First-principles data

According to DFT (r2SCAN), S substituting for Se (site 1 of 4) in Zn3In2Se6 in R3 (1 in 18) has a substitution energy of -0.11 eV.
At the DFT (r2SCAN) level, Cu$_7$Ag in P2/m shows a density of states within about 0.4 eV of the Fermi level of 0.278 states/eV per atom.
According to PET-OMat-S (machine-learned potential), the Fe$_3$B$_2$ (101) surface in P4/mbm (3.8 Å thick film) has a surface energy of 2.85 J/m².
According to DFT (LDA), Bi$_3$PtNi in P2$_1$/m has a volume of 22.5 Å³ per atom.
According to hybrid DFT (HSE06), the Al$_2$Pt$_8$Rh (001) surface in C2/m (11.8 Å thick film) (remark: doubtful: it includes the strain energy of another functional's geometry) has a surface energy of 1.91 J/m².
According to SCAN+rVV10, thallium-site tin in TlAgFr$_2$I$_6$ in Fm$\bar{3}$m (1/4 substitution) (remark: doubtful: it includes the strain energy of another functional's geometry) has a substitution energy of -0.88 eV.
At the DFT-PBEsol level, arsenic-site sulfur (site 1 of 3) in AlGa$_2$In$_3$As$_6$ in P1 (1/18 substitution) (remark: doubtful) shows a substitution energy of -0.09 eV.
At the DFT (r2SCAN) level, neutral antisite indium on the strontium sublattice in In$_3$Mg$_5$Sr$_2$ in P$\bar{4}$m2 (30-atom supercell) shows a density of states within about 0.4 eV of the Fermi level of 0.434 states/eV per atom.